First-principles data

At the DFT (PBEsol) level, Li2HgBr4 in I-42m (at 1 GPa) shows a min. optical phonon freq. at Γ (imag. as negative) of 42.34 cm-1, an average ε∞ of 3.876, a static refractive index n(0) averaged over directions of 1.969 and a ne − no of -0.031.